Within PBE0, Ruddlesden-Popper Sr$_2$HfO$_4$ is found to have a computed E$_{gap}$ of 6.03 eV.

Within r²SCAN, LiAlB$_4$C$_4$ [P6$_3$mc] is found to have a computed E$_{gap}$ of 0.77 eV.